DFT results

underdense amorphous InGaZnO₄ of density 4.75 g/cm³, Zn atom (neighbours O at 1.82, 1.88 and 1.91 Å; nearest metal Zn at 3.08 Å; 2.15 Å from the defect) at an O vacancy (charge +1; the missing O was bonded to 1 In and 3 Zn; nearest metals In at 2.1 Å, Zn at 2.1 Å, Zn at 2.4 Å, Zn at 3.0 Å and Zn at 3.1 Å) | DFT-r2SCAN (remark: not checked against measurements; a learned potential made the glass; it may ionize in a larger cell; the isotropic part lacks core polarization; this form is never the stable one in HSE06) | zinc-67 isotropic hyperfine constant 7.4 MHz | zinc-67 principal hyperfine parameter A of smallest magnitude 4.8 MHz | ⁶⁷Zn HFC tensor principal value of intermediate magnitude 7.0 MHz | largest-magnitude principal value of the ⁶⁷Zn hyperfine tensor 10.5 MHz